{"compound": "ZrPtGe", "space_group": "F-43m", "method": "HSE06", "high-frequency dielectric constant ε∞": 14.9, "index of refraction (n)": 3.86, "n_max − n_min": 0.000, "below-gap reflectance": 0.347, "electronic part of the polarisability (αel) [Å³ per formula unit]": 11.5}